crystal & symmetry & case & theory & total energy with respect to the diamond structure [meV per atom] \\
\hline
4H-Ge & - & relaxed from P63/mmc & DFT-LDA & 11.80 \\
graphite (C) & P63/mmc & started as P63/mmc & rev-vdW-DF2 & -41.38 \\